First-principles data

Pb₂C (P4₂/mnm); rev-vdW-DF2; ρ 10.04 g/cm3; electronic density of states at the Fermi level N(E_F) 0.564 per eV per atom
GaIn₃Pd₄ (Im3̄m); PBEsol; ρ 10.56 g/cm3; electronic density of states at the Fermi level N(E_F) 0.38 per eV per atom
CuRh₂Sb (I4/mmm); r2SCAN+rVV10; ρ 11.24 g/cm3; ΔE vs. competing phases -33 meV per atom; cohesive energy E_c 4.97 eV atom⁻¹; electronic density of states at the Fermi level N(E_F) 0.32 per eV per atom
MgNa₂H₄ (I4/mmm); r2SCAN+rVV10; ρ 1.46 g/cm3; ΔE vs. competing phases 18 meV per atom; cohesive energy E_c 2.22 eV atom⁻¹
GaCuCl₄ (P4̄2c); r2SCAN+D4; ρ 3.18 g/cm3; ΔE vs. competing phases -33 meV per atom
GaCaAsF (R3̄m); r2SCAN; ρ 4.37 g/cm3; ΔE vs. competing phases 26 meV per atom; cohesive energy E_c 4.22 eV atom⁻¹
HfTiPd4Pt2 (I4/mmm); r2SCAN; ρ 14.06 g/cm3; cohesive energy E_c 5.72 eV atom⁻¹; electronic density of states at the Fermi level N(E_F) 0.195 per eV per atom
Ni₂TcHf₃Sb₃ (P3m1); r2SCAN; ρ 10.49 g/cm3; cohesive energy E_c 5.26 eV atom⁻¹; electronic density of states at the Fermi level N(E_F) 0.239 per eV per atom
Zr6NiTe2 (P-62m); r2SCAN; ρ 7.48 g/cm3; ΔE vs. competing phases -52 meV per atom; cohesive energy E_c 5.47 eV atom⁻¹; electronic density of states at the Fermi level N(E_F) 0.50 per eV per atom
Pd₅PaTh₂ (Amm2); r2SCAN; ρ 11.93 g/cm3; cohesive energy E_c 5.62 eV atom⁻¹; electronic density of states at the Fermi level N(E_F) 0.773 per eV per atom
MoN₂H (P3m1); r2SCAN; ρ 5.26 g/cm3; cohesive energy E_c 4.68 eV atom⁻¹; electronic density of states at the Fermi level N(E_F) 0.39 per eV per atom
beta-LiAsSe₂; r2SCAN; ρ 4.38 g/cm3; ΔE vs. competing phases -14 meV per atom; cohesive energy E_c 3.01 eV atom⁻¹
VAgRb₂S₄ (Fddd); r2SCAN+rVV10; ρ 3.46 g/cm3; ΔE vs. competing phases -29 meV per atom; cohesive energy E_c 3.88 eV atom⁻¹
ZrPdCl₆ (C2/m); r2SCAN+rVV10; ρ 3.38 g/cm3; ΔE vs. competing phases 51 meV per atom; cohesive energy E_c 3.85 eV atom⁻¹
AcAlI (P-3m1); r2SCAN+rVV10; ρ 5.84 g/cm3; ΔE vs. competing phases -11 meV per atom; cohesive energy E_c 4.11 eV atom⁻¹; electronic density of states at the Fermi level N(E_F) 0.32 per eV per atom
Li3CuBr3Cl (P3m1); r2SCAN+rVV10; ρ 3.29 g/cm3; ΔE vs. competing phases 34 meV per atom; cohesive energy E_c 3.30 eV atom⁻¹
ZnMgNBr (Pmma); r2SCAN; ρ 4.05 g/cm3; cohesive energy E_c 3.20 eV atom⁻¹
Al2TeO6 (P42/mnm); r2SCAN+rVV10; ρ 5.36 g/cm3; ΔE vs. competing phases -131 meV per atom; cohesive energy E_c 5.46 eV atom⁻¹
CsLaZnTe3 (Cmcm); r2SCAN+rVV10; ρ 5.22 g/cm3; ΔE vs. competing phases -3 meV per atom; cohesive energy E_c 3.72 eV atom⁻¹ [expt.: density 5.248 g/cm³ (orthorhombic, 153 K, calculated from X-ray cell)]
northupite (Na₃MgC₂O₆Cl); r2SCAN; ρ 2.41 g/cm3; ΔE vs. competing phases -7 meV per atom; cohesive energy E_c 5.02 eV atom⁻¹ [expt.: density 2.4 g/cm³ (northupite, calculated from X-ray cell)]
Be₂PdNi₂ (I4/mmm); r2SCAN; ρ 8.02 g/cm3; cohesive energy E_c 4.57 eV atom⁻¹; electronic density of states at the Fermi level N(E_F) 0.462 per eV per atom
Pd₂MgK₂ (P4/nmm); r2SCAN; ρ 2.80 g/cm3; ΔE vs. competing phases 51 meV per atom; cohesive energy E_c 2.62 eV atom⁻¹; electronic density of states at the Fermi level N(E_F) 0.40 per eV per atom
RbBO₂ (Fd3̄m); LDA; ρ 5.19 g/cm3
Fe₂MgP₂ (I4/mmm); r2SCAN; ρ 5.12 g/cm3; ΔE vs. competing phases 77 meV per atom; cohesive energy E_c 4.01 eV atom⁻¹; electronic density of states at the Fermi level N(E_F) 0.42 per eV per atom
SrZnAsP (Imm2); r2SCAN+rVV10; ρ 4.97 g/cm3; cohesive energy E_c 3.41 eV atom⁻¹
PtBa₂ (R3̄m); r2SCAN+rVV10; ρ 5.86 g/cm3; ΔE vs. competing phases -19 meV per atom; cohesive energy E_c 4.19 eV atom⁻¹; electronic density of states at the Fermi level N(E_F) 0.44 per eV per atom
NbPtBiO₅ (Pm); r2SCAN+rVV10; ρ 8.18 g/cm3; ΔE vs. competing phases 143 meV per atom; cohesive energy E_c 5.46 eV atom⁻¹
CaCl₂ (Fd3̄m); LDA; ρ 2.16 g/cm3 [expt.: CaCl2 (hydrophilite, Pnnm): density 2.152 g/cm³ (288 K)]
Cs2LiVS4 (Fddd); r2SCAN; ρ 3.05 g/cm3; ΔE vs. competing phases 21 meV per atom; cohesive energy E_c 3.83 eV atom⁻¹
GeSiO₄ (R3̄); r2SCAN; ρ 1.90 g/cm3; ΔE vs. competing phases 82 meV per atom; cohesive energy E_c 5.66 eV atom⁻¹
thenardite-type Cd₂SiO₄; r2SCAN; ρ 6.01 g/cm3; ΔE vs. competing phases -13 meV per atom; cohesive energy E_c 4.67 eV atom⁻¹
ZrCu₂Tl₂S₄ (C2/m); r2SCAN; ρ 6.56 g/cm3; ΔE vs. competing phases 3 meV per atom; cohesive energy E_c 4.18 eV atom⁻¹